Simulation summary

- Ta12S23Br (P31m, #157): DFT-LDA density of states within about 0.4 eV of the Fermi level 0.554 states/eV per atom
- ZB InAs, P-for-In substitution, 1 in 16: PET-OMat-S+D3(BJ) (machine-learned potential) substitution energy 1.82 eV
- Ga2GeS (I-42d, #122): r2SCAN meta-GGA energy of formation -0.39 eV/atom
- WMoGe4, (110) film, about 9 Å thick, with Ta for the outermost Mo: HSE12 density of states within about 0.2 eV of the Fermi level 0.439 states/eV per atom
- Sc3Sb2S (P-3m1, #164), (11-20)-oriented surface, 3.9 Å film: r2SCAN meta-GGA density of states within about 0.2 eV of the Fermi level 0.535 states/eV per atom
- PtSi3P2 (P1, #1), B-for-Si substitution (site 1 of 6), 5.56% B: r2SCAN meta-GGA lattice constant a 4.819 Å, lattice constant b 5.490 Å, lattice constant c 8.043 Å, mean distance from the doped site to its 4 nearest neighbours 2.099 Å, change in volume per atom -1.882 %
- Ga3FeMg2 (Cmcm, #63): GGA-PBEsol net moment 0.21 μB/atom
- Al3GaIn2P6 (P3m1, #156), neutral Al monovacancy (site 2 of 3), 36-atom cell: PBEsol+D3(BJ) (remark: doubtful) net spin moment of the cell 0.989 μB
- Ga2AlIn3Sb6 (P31m, #157): DFT-LDA bulk modulus 50 GPa
- Sb4Te3 (C2/m, #12), Mn-for-Sb substitution (site 4 of 4), 1 in 24: HSE06 hybrid DFT (remark: doubtful: the moment doesn't fit the electron count, so bands are partly filled on this k-mesh) calculated gap between filled and empty levels 0.000 eV, net spin moment of the cell 4.5 μB, largest spin moment on one atom 4.600 μB
- Cu5Sc (P6/mmm, #191), Ag-for-Cu substitution (6-fold site), 1 in 30: r2SCAN+rVV10 density of states within about 0.4 eV of the Fermi level 0.536 states/eV per atom
- AlRh3 (I4/mmm, #139), (100)-oriented surface, 5.7 Å film: BEEF-vdW density of states within about 0.2 eV of the Fermi level 1.187 states/eV per atom
- TiF2 (Fm-3m): GGA-PBEsol net moment 0.67 μB/atom
- Ag2KRb3P2 (Pm, #6), neutral K-on-Rb antisite defect (site 1 of 3), 32-atom cell, from the pure elements: GGA-PBEsol defect formation energy -0.05 eV
- AlGa4P2Sb3 (R3m, #160), Cd-for-Ga substitution (site 3 of 4), 1 in 16: r2SCAN meta-GGA lattice constant a 4.156 Å, lattice constant c 51.31 Å, mean distance from the doped site to its 4 nearest neighbours 2.632 Å, change in volume per atom 0.632 %
- CaScAu4, (110) film, about 10 Å thick, with Cu for the outermost Au: HISS density of states within about 0.2 eV of the Fermi level 0.465 states/eV per atom